First-principles data

When gaseous Ir(acac)3 (name: tris(acetylacetonato)iridium) is calculated with ωB97M-V//ωB97X-D3(BJ) (remark: not checked against measurements), the first vertical ionization energy is 6.98 eV and the adiabatic ionization potential is 6.79 eV.